the gas-phase reaction YI3 + H2O → YI2(OH) + HI
functional: CCSD(T)//PBE0-D3(BJ)
remark: not checked against measurements; the saddle lies below the separated products; the reactants first form a complex; the barrier from the reactants' complex may be much higher
enthalpy of activation at 298 K (one step, relative to separated reactants): -21.8 kJ mol⁻¹

gas-phase reaction MoF6 + SiH(NH2)3 → MoHF5 + SiF(NH2)3, second reactant: a molecular model of a hydride on nitride; surface modeled: silicon nitride
functional: ωB97M-V//ωB97X-D3(BJ)
remark: not checked against measurements
H(TS) − H(separated reactants) at 298 K on the singlet (S = 0) surface: 27.9 kJ mol⁻¹

gas-phase reaction Ta(NEtMe)5 → TaH(NEtMe)4 + MeN=CHMe
functional: r²SCAN-D4//PBE0-D3(BJ)
remark: not checked against measurements
single-step barrier height in enthalpy at 298 K: 153.1 kJ mol⁻¹

the gas-phase reaction Mo(NEt2)6 → Mo(NHEt)(NEt2)5 + C2H4
functional: PBE0-D3(BJ)
remark: not checked against measurements; a species has a lower, rearranged form
single-step barrier height in enthalpy at 298 K: 260.1 kJ mol⁻¹
molar entropy of activation for one step at 298 K and 1 bar: -5 J/(mol K)

gas-phase reaction Co(acac)2 + HF → CoF(acac) + Hacac, acac: acetylacetonato
functional: ωB97M-V//PBE0-D3(BJ)
remark: not checked against measurements; the saddle lies below the separated products; the barrier from the reactants' complex may be much higher
enthalpy of activation at 298 K (one step, relative to separated reactants): 3.1 kJ mol⁻¹
ΔG‡ (298 K, 1 bar), one step, relative to separated reactants: 42 kJ mol⁻¹
ΔG‡ (500 K, 1 bar), one step, relative to separated reactants: 69 kJ mol⁻¹
ΔG‡ (700 K, 1 bar), one step, relative to separated reactants: 98 kJ mol⁻¹

gas-phase ligand exchange Al(CH3CH(CH3)O)(CH3)2 + SiH3N(CH3)2 → Al(CH3CH(CH3)O)(N(CH3)2)(CH3) + SiH3CH3
functional: ωB97M-V//ωB97X-D3(BJ)
remark: not checked against measurements
H(TS) − H(separated reactants) at 298 K on the singlet (S = 0) surface: 8.8 kJ mol⁻¹

gas-phase reaction ZrCp(NMe2)3 + HF → ZrCpF(NMe2)2 + HNMe2
functional: PBE0-D3(BJ)
remark: not checked against measurements; the reactants first form a complex; the barrier from the reactants' complex may be much higher
enthalpy of activation at 298 K (one step, relative to separated reactants): -56.9 kJ mol⁻¹
entropy of the transition state relative to the separated reactants at 298 K and 1 bar, single step: -163 J/(mol K)

the gas-phase silylation RhCl(CO)2 + SiH4 → Rh(SiH3)(CO)2 + HCl
functional: CCSD(T)//ωB97X-D3(BJ)
remark: not checked against measurements; the saddle lies below the separated products; its basis overbinds saddles with such heavy atoms, so the barrier is probably too low
H(TS) − H(separated reactants) at 298 K on the singlet (S = 0) surface: 4.9 kJ mol⁻¹

gas-phase reaction RhCp(chd) + H2 → RhH(chd) + CpH, chd: 1,3-cyclohexadiene
functional: ωB97M(2)//PBE0-D3(BJ)
remark: not checked against measurements; the saddle lies below the separated products; oxidative addition wasn't searched
enthalpy of activation at 298 K (one step, relative to separated reactants): 187.3 kJ mol⁻¹

vapor-phase oxidative addition (OA) step Ir(CH2CHCH2)(CO)2 + HCl → IrH(CH2CHCH2)Cl(CO)2
functional: CCSD(T)//ωB97X-D3(BJ)
remark: the same calculation in ωB97M-V missed its lab check on activation energies; its basis overbinds saddles with such heavy atoms, so the barrier is probably too low
H(TS) − H(separated reactants) at 298 K on the singlet (S = 0) surface: 36.7 kJ mol⁻¹

gas-phase oxidative addition IrCp(CO) + NH3 → IrH(NH2)Cp(CO)
functional: r²SCAN-D4//ωB97X-D3(BJ)
remark: the same calculation in ωB97M-V missed its lab check on activation energies; strong spin-orbit coupling is left out
H(TS) − H(separated reactants) at 298 K on the singlet (S = 0) surface: -52.8 kJ mol⁻¹

the gas-phase reaction Ru(cyclo[CHCHCHCHN])(EtCp) + SiH(NH2)3 → RuH(cyclo[CHCHCHCHN]) + Si(NH2)3(cyclo[C(CH2CH3)CHCHCHCH]), second reactant: a molecular model of a hydride on nitride; surface modeled: silicon nitride
functional: PBE0-D3(BJ)//ωB97X-D3(BJ)
remark: not checked against measurements; the saddle lies below the separated products; another of the model's groups binds in the highest saddle, which may lie too low
H(TS) − H(separated reactants) at 298 K on the singlet (S = 0) surface: 195.5 kJ mol⁻¹

the gas-phase reaction ReO3Me + NH3 → ReO3(NH2) + CH4
functional: ωB97M(2)//PBE0-D3(BJ)
remark: not checked against measurements; the barrier from the reactants' complex may be much higher
enthalpy of activation at 298 K (one step, relative to separated reactants): 165.1 kJ mol⁻¹

gas-phase reaction Ru(tBu-amd)2(CO)2 + NH3 → Ru(NH2)(tBu-amd)(CO)2 + HtBu-amd, tBu-amd: N,N'-di-tert-butylacetamidinato
functional: r²SCAN-D4//PBE0-D3(BJ)
remark: not checked against measurements; the saddle lies below the separated products; the barrier from the reactants' complex may be much higher
enthalpy of activation at 298 K (one step, relative to separated reactants): 55.8 kJ mol⁻¹

gas-phase reaction AlH3 → AlH + H2
functional: ωB97M(2)//PBE0-D3(BJ)
remark: not checked against measurements
single-step barrier height in enthalpy at 298 K: 282.0 kJ mol⁻¹

gas-phase reaction Hf(CH3)2Cp2 + C6H5OH → Hf(OC6H5)(CH3)2Cp + CpH, second reactant: a molecular model of a phenolic hydroxyl; surface modeled: an oxidised carbon mask, or a resist
functional: r²SCAN-D4//ωB97X-D3(BJ)
remark: not checked against measurements; part of the path wasn't followed, so the barrier may be higher
H(TS) − H(separated reactants) at 298 K on the singlet (S = 0) surface: 56.1 kJ mol⁻¹

gas-phase reaction ZnMe(NiPr2) → ZnMe(NHiPr) + propene
functional: ωB97M(2)//PBE0-D3(BJ)
remark: not checked against measurements
single-step barrier height in enthalpy at 298 K: 260.8 kJ mol⁻¹

protolytic elimination of CH3CHCH2 from Rh(CH2CHCH2)3 + N2H4 to form Rh(CH2CHCH2)2(NH2NH) in the gas phase
functional: ωB97M-V//ωB97X-D3(BJ)
remark: this method missed its lab check on activation energies
H(TS) − H(separated reactants) at 298 K on the singlet (S = 0) surface: 69.0 kJ mol⁻¹

gas-phase reaction Zn(OMe)2 + H2S → Zn(OMe)(SH) + MeOH
functional: ωB97M-V//PBE0-D3(BJ)
remark: not checked against measurements; the reactants first form a complex; the barrier from the reactants' complex may be much higher
enthalpy of activation at 298 K (one step, relative to separated reactants): -18.5 kJ mol⁻¹
ΔG‡ (298 K, 1 bar), one step, relative to separated reactants: 23 kJ mol⁻¹
ΔG‡ (500 K, 1 bar), one step, relative to separated reactants: 52 kJ mol⁻¹
ΔG‡ (700 K, 1 bar), one step, relative to separated reactants: 82 kJ mol⁻¹

gas-phase reaction P(NiPr2)3 → PH(NiPr2)2 + iPrN=CMe2
functional: PBE0-D3(BJ)
remark: not checked against measurements
single-step barrier height in enthalpy at 298 K: 315.2 kJ mol⁻¹
molar entropy of activation for one step at 298 K and 1 bar: 20 J/(mol K)

gas-phase reaction Sr(OtBu)2 → Sr(OH)(OtBu) + Me2C=CH2
functional: PBE0-D3(BJ)
remark: not checked against measurements
single-step barrier height in enthalpy at 298 K: 249.0 kJ mol⁻¹
molar entropy of activation for one step at 298 K and 1 bar: -7 J/(mol K)

gas-phase reaction SiI3OCH3 → SiHI3 + HCHO
functional: ωB97M(2)//PBE0-D3(BJ)
remark: the same calculation in ωB97M-V missed its lab check on main-group barriers
activation enthalpy of an individual reaction step at 298 K: 327.1 kJ mol⁻¹

gas-phase reaction Sn(nPr)Cl3 → SnHCl3 + propene
functional: ωB97M-V//PBE0-D3(BJ)
remark: not checked against measurements
single-step barrier height in enthalpy at 298 K: 287.2 kJ mol⁻¹
one-step activation free energy at 298 K and 1 bar: 290 kJ mol⁻¹
one-step activation free energy at 500 K and 1 bar: 291 kJ mol⁻¹
one-step activation free energy at 700 K and 1 bar: 290 kJ mol⁻¹

the gas-phase ligand exchange MoOF4 + SiH(CH3)3 → MoH(O)F3 + SiF(CH3)3
functional: PBE0-D3(BJ)//ωB97X-D3(BJ)
remark: not checked against measurements; part of the path wasn't followed, so the barrier may be higher
H(TS) − H(separated reactants) at 298 K on the singlet (S = 0) surface: 56.3 kJ mol⁻¹

the gas-phase addition MoO2Br2 + SiH2Cl2 → MoO(SiH2ClO)Br2Cl
functional: r²SCAN-D4//ωB97X-D3(BJ)
remark: not checked against measurements
H(TS) − H(separated reactants) at 298 K on the singlet (S = 0) surface: 64.6 kJ mol⁻¹

the gas-phase reaction SiH3(NSi2H6) + NH3 → SiH2(NH2)(NSi2H6) + H2, NSi2H6: disilylamido
functional: CCSD(T)//PBE0-D3(BJ)
remark: not checked against measurements; the barrier from the reactants' complex may be much higher
enthalpy of activation at 298 K (one step, relative to separated reactants): 150.1 kJ mol⁻¹

gas-phase reaction HfI4 + cyclo[OSiH2OSiH2OSiH2OSiH2] → Hf(OSiH2OSiH2OSiH2OSiH2I)I3, second reactant: a molecular model of a siloxane ring of four Si; surface modeled: silica
functional: ωB97M-V//ωB97X-D3(BJ)
remark: not checked against measurements; another of the model's groups binds in the highest saddle, which may lie too low
H(TS) − H(separated reactants) at 298 K on the singlet (S = 0) surface: 30.1 kJ mol⁻¹

protolytic elimination of HBr from SiBr4 + HCOOH to form SiBr3OCHO in the gas phase
functional: CCSD(T)//ωB97X-D3(BJ)
remark: the same calculation in ωB97M-V missed its lab check on activation energies; part of the path wasn't followed, so the barrier may be higher; its basis overbinds saddles with such heavy atoms, so the barrier is probably too low
H(TS) − H(separated reactants) at 298 K on the singlet (S = 0) surface: 79.3 kJ mol⁻¹

gas-phase protolysis Ir(EtCp)(chd) + HCOOH → Ir(HCOO)(chd) + EtCpH, EtCpH: 1-ethylcyclopentadiene, chd: 1,3-cyclohexadiene
functional: PBE0-D3(BJ)//ωB97X-D3(BJ)
remark: the same calculation in ωB97M-V missed its lab check on activation energies
H(TS) − H(separated reactants) at 298 K on the singlet (S = 0) surface: 130.7 kJ mol⁻¹

gas-phase reaction Zr(NEt2)4 + H2S → Zr(NEt2)3(SH) + HNEt2
functional: r²SCAN-D4//PBE0-D3(BJ)
remark: not checked against measurements; the barrier from the reactants' complex may be much higher
enthalpy of activation at 298 K (one step, relative to separated reactants): -9.5 kJ mol⁻¹

gas-phase reaction Al(OMe)3 → AlH(OMe)2 + HCHO
functional: CCSD(T)//PBE0-D3(BJ)
remark: not checked against measurements; the saddle lies below the separated products
single-step barrier height in enthalpy at 298 K: 200.9 kJ mol⁻¹

gas-phase reaction ZnHEt → ZnH2 + C2H4
functional: PBE0-D3(BJ)
remark: not checked against measurements
single-step barrier height in enthalpy at 298 K: 181.2 kJ mol⁻¹
molar entropy of activation for one step at 298 K and 1 bar: -10 J/(mol K)